formula  space group  system  theory  lowest ω_opt(Γ) (< 0 if imaginary) [1/cm]
IrZr₂  #140  strained +4.5% in shear between [100] and [001]  rev-vdW-DF2  71.23
AlSc₂SiGe  #44  -  DFT (PBEsol)  126.3